DFT results

CuHgSeI [Pmma] | HSE06+D3 | calculated energy gap 1.83 eV
cubic ZIS | HSE | calculated energy gap 2.37 eV; vs experimental value: band gap 2.4 eV (spinel, 80 K, photoluminescence and resonant Raman)